DFT results

With DFT-LDA, we obtain for the rock-salt phase of GaN containing 4.17 at.% Be (cation basis) and 4.17 at.% O (anion basis) (stress-free, one quasi-random Ga46Be2N46O2 cell) (remark: the same calculation in r2SCAN+rVV10 missed its lab check) an E − Ewz of 848.3 meV per formula unit.

With r²SCAN, we obtain for Ga-doped rocksalt AlN with 66.7% of the cation sites substituted (stress-free, one quasi-random Ga32Al16N48 cell) (remark: the same calculation in r2SCAN+rVV10 missed its lab check) an E − Ewz of 785.4 meV per formula unit.

With r²SCAN, we obtain for zinc blende ZnO with Na on 25% of the cation sites and Ga on 25% of the cation sites (stress-free, one quasi-random Zn24Na12Ga12O48 cell) (remark: not checked against measurements) an E − Ewz of 31.8 meV per formula unit.

With GGA-PBEsol, we obtain for ZB GaN containing 16.7% gadolinium (cation basis) (stress-free, one quasi-random Ga40Gd8N48 cell) (remark: not checked against measurements) an E − Ewz of 40.7 meV per formula unit.

With GGA-PBEsol, we obtain for cubic zinc-blende Al₀.₇₅Sc₀.₂₅N with 2.08% of the cations substituted by Ca and 2.08% by Zr (stress-free, one quasi-random Al34Sc12ZrCaN48 cell) (remark: not checked against measurements) an E − Ewz of 108.6 meV per formula unit.

With r²SCAN, we obtain for layered hexagonal Al₀.₆₇Sc₀.₃₃N, held flat, with Ge substituted on 18.8% of cation sites and 6.25% of cation sites left vacant for charge compensation (stress-free, one quasi-random Al20Sc16Ge9N48 cell) (remark: not checked against measurements) an E − Ewz of 129.9 meV per formula unit.

With r²SCAN, we obtain for AlN in the NaCl (B1) structure containing 16.7% magnesium and 8.33% tantalum on the metal sites (stress-free, one quasi-random Al36Mg8Ta4N48 cell) (remark: the same calculation in r2SCAN+rVV10 missed its lab check) an E − Ewz of 226.9 meV per formula unit.

Calculations on ZB ZnO containing 8.33% strontium (cation basis) (stress-free, one quasi-random Zn44Sr4O48 cell) with r²SCAN+rVV10 (remark: not checked against measurements) yield an E − Ewz of 20.4 meV per formula unit.

Calculations on ZB Al₀.₇₅Sc₀.₂₅N containing 4.17% lanthanum (cation basis) (stress-free, one quasi-random Al34Sc12La2N48 cell) with HSE06 on r²SCAN+rVV10 geometries (remark: not checked against measurements) yield an E − Ewz of 116.2 meV per formula unit.

Calculations on AlN in the NaCl (B1) structure containing 25% magnesium and 8.33% molybdenum on the metal sites (stress-free, one quasi-random Al32Mg12Mo4N48 cell) with r²SCAN (remark: the same calculation in r2SCAN+rVV10 missed its lab check) yield an E − Ewz of 124.6 meV per formula unit.

With GGA-PBEsol, we obtain for Y-doped rocksalt Ga₀.₇₅Sc₀.₂₅N with 4.17% of the cation sites substituted (stress-free, one quasi-random Ga34Sc12Y2N48 cell) (remark: the same calculation in r2SCAN+rVV10 missed its lab check) an E − Ewz of 413.8 meV per formula unit.

Calculations on Lu-doped rocksalt AlN with 16.7% of the cation sites substituted (stress-free, one quasi-random Al40Lu8N48 cell) with HSE06 on r²SCAN+rVV10 geometries (remark: the same calculation in r2SCAN+rVV10 missed its lab check) yield an E − Ewz of 321.5 meV per formula unit.

With r²SCAN+rVV10, we obtain for AlN in the NaCl (B1) structure containing 4.17% calcium and 4.17% silicon on the metal sites (stress-free, one quasi-random Al44Ca2Si2N48 cell) (remark: this method missed its lab check) an E − Ewz of 350.2 meV per formula unit.

Calculations on zinc blende AlN with Ge on 6.25% of the cation sites and compensating vacancies on 2.08% of the cation sites (stress-free, one quasi-random Al44Ge3N48 cell) with r²SCAN+rVV10 (remark: not checked against measurements) yield an E − Ewz of 48.9 meV per formula unit.

Calculations on rock salt GaN with B on 4.17% of the cation sites (stress-free, one quasi-random Ga46B2N48 cell) with HSE06 on r²SCAN+rVV10 geometries (remark: the same calculation in r2SCAN+rVV10 missed its lab check) yield an E − Ewz of 937.9 meV per formula unit.

Calculations on GaN in the NaCl (B1) structure containing 4.17% magnesium and 4.17% silicon on the metal sites (stress-free, one quasi-random Ga44Mg2Si2N48 cell) with HSE06 on r²SCAN+rVV10 geometries (remark: the same calculation in r2SCAN+rVV10 missed its lab check) yield an E − Ewz of 900.8 meV per formula unit.

With HSE06 on r²SCAN+rVV10 geometries, we obtain for ZB AlN containing 25% yttrium (cation basis) (stress-free, one quasi-random Al36Y12N48 cell) (remark: not checked against measurements) an E − Ewz of 122.4 meV per formula unit.

With GGA-PBEsol, we obtain for AlN in the NaCl (B1) structure containing 16.7% zinc and 16.7% silicon on the metal sites (stress-free, one quasi-random Al32Zn8Si8N48 cell) (remark: the same calculation in r2SCAN+rVV10 missed its lab check) an E − Ewz of 386.7 meV per formula unit.

With r²SCAN, we obtain for zb-GaN:Zr with Zr on 12.5% of cation sites and compensating cation vacancies on 4.17% (stress-free, one quasi-random Ga40Zr6N48 cell) (remark: not checked against measurements) an E − Ewz of 45.1 meV per formula unit.

Calculations on GaN in the NaCl (B1) structure containing 33.3% magnesium and 16.7% niobium on the metal sites (stress-free, one quasi-random Ga24Mg16Nb8N48 cell) with r²SCAN+rVV10 (remark: this method missed its lab check) yield an E − Ewz of 225.3 meV per formula unit.

With r²SCAN, we obtain for zinc blende AlN with Y on 8.33% of the cation sites (stress-free, one quasi-random Al44Y4N48 cell) (remark: not checked against measurements) an E − Ewz of 67.3 meV per formula unit.

Calculations on ZB Al₀.₆₇Sc₀.₃₃N containing 12.5% boron (cation basis) (stress-free, one quasi-random Al26Sc16B6N48 cell) with GGA-PBEsol (remark: not checked against measurements) yield an E − Ewz of 131.3 meV per formula unit.

With r²SCAN, we obtain for zinc blende GaN with Zn on 16.7% of the cation sites and Si on 16.7% of the cation sites (stress-free, one quasi-random Ga32Zn8Si8N48 cell) (remark: not checked against measurements) an E − Ewz of -15.8 meV per formula unit.

Calculations on layered hexagonal (held flat) Al0.75Sc0.25N with Be on 12.5% of the cation sites and compensating vacancies on 4.17% of the N sites (stress-free, one quasi-random Al30Sc12Be6N46 cell) with DFT-LDA (remark: not checked against measurements) yield an E − Ewz of 59.9 meV per formula unit.